Calculated properties

When Y2Ir2AlGa2 (space group Cm) is calculated with MACE-MPA-0 (machine-learned potential), the bulk modulus is 99 GPa.

When Zr8Rh2CuAg (space group Pmmm) (superlattice with a 1 + 1 repeat) is calculated with r²SCAN, the density is 7.759 g/cm³, the mean distance to the nearest neighbour is 2.880 Å, the lattice constant a is 4.661 Å, the lattice constant b is 4.671 Å, the lattice constant c is 10.88 Å and the mean distance from Cu to its 8 nearest neighbours is 2.855 Å.

We ran HSE on BaLaLuO2 (space group P4/mmm) (1 + 1 superlattice) and found that its density of states within about 0.4 eV of the Fermi level is 0.485 states/eV per atom.

We ran r²SCAN on ScNbN2 (space group R3m) and found that its formation energy is -1.8 eV per atom.

When Hf4Mo (space group C2/m) is calculated with MACE-MPA-0 (machine-learned potential), the volume is 21 Å³ per atom.

As measured, Y (P63/mmc) has a band gap of 0 eV (α, a metal, no gap). We ran optB88-vdW on hcp Y (space group P63/mmc) and found that its theoretical band gap is 0.0 eV.

We ran DFT-LDA on Ta4ReWMn2 (space group Pmm2) (remark: doubtful: it includes the strain energy of another functional's geometry) and found that its formation energy is -0.2 eV per atom.

When FeCoNi3 (space group R3m) is calculated with GGA-PBEsol, the magnetic moment is 1.2 μB per atom.

When Co4NiPt (space group P21/m) (superlattice with a 4 + 4 repeat) is calculated with GGA-PBEsol, the volume is 11 Å³ per atom.

When Cr3Mo3Ge2 (space group R32) (superlattice with a 1 + 1 repeat) is calculated with EV93, the theoretical band gap is 0.0 eV.

We ran GGA-PBEsol on Mn2NiPdAl4 (space group Pmmm) (superlattice with a 1 + 1 repeat) and found that its magnetic moment is 0.5 μB per atom.

When T-YTaO4 (space group I41/a) is calculated with SevenNet-0 (machine-learned potential), the elastic constant C11 is 219.7 GPa, the elastic constant C12 is 123.9 GPa, the elastic constant C13 is 68.45 GPa, the elastic constant C33 is 193.3 GPa, the elastic constant C44 is 26.60 GPa and the highest zone-centre vibration of the computed cell is 788.6 cm⁻¹.